| formula | space group | method | result |
|---|---|---|---|
| NbS2Br2 | C2/m | HSE06 hybrid DFT | calculated min. direct gap 2.35 eV |
| SrCa$_{2}$N$_{2}$ | C2/m | r2SCAN meta-GGA | mass per unit volume 3.45 g/cm^3; formation energy ΔE$_{cp}$ relative to the most competing phases 32 meV/atom; crystal binding energy relative to isolated atoms 3.94 eV atom⁻¹ |